Simulation summary

* Rb₃CrH₆ (Fm3̄m, no. 225): PBEsol bulk modulus 23 GPa
* Nb₃Si₂ (P4/mbm, no. 127), (110) plane strained biaxially by -2%: r2SCAN volume 15.4 Å³ per atom
* Hf₃Pb₃C₄Ge₂ (Pmm2, no. 25): PET-OMAD-S (machine-learned potential) lowest optical phonon at the zone centre (negative if imaginary) -43.68 cm⁻¹
* ordered Sc₀.₆Al₀.₂Ga₀.₂N (Imm2, no. 44): PBEsol mean electron mass 0.32 electron masses
* Rb2MoWCl12 (R-3m): MGGAC spin polarisation near the Fermi level 89.91 %, largest spin moment on one atom 1.288 μB
* Ca2MgNi4Al3 (P-4m2), +1.6% uniaxial strain along [001]: WC (remark: doubtful) density of states within about 0.2 eV of the Fermi level 0.607 states/eV per atom
* Fe₃Co₄Si (P4/mmm, no. 123): PET-OMat-S (machine-learned potential) lowest optical phonon at the zone centre (negative if imaginary) 147.8 cm⁻¹
* Sr₂ZrIrO₆ (C2/m, no. 12): MACE-MPA-0 (machine-learned potential) energy of formation -2.59 eV per atom